First-principles data

[HISS + one-dimensional multiphonon theory with HSE06 coupling] 4H-SiC, defect pair of a vacancy on the Si sublattice and a Ga atom occupying a Si lattice site (V(Si)–Ga(Si)), on the hexagonal site of Si and the quasi-cubic site of Si, net spin 3 μB at charge -2 and 2 μB at charge -3 (remark: the spin is unsure; the pair isn't bound at some charges; from an extrapolated curve; such values missed their lab check badly, and real capture can be far faster): direct multiphonon capture cross-section at 300 K (electron capture at charge -2) = 3.9e-21 cm²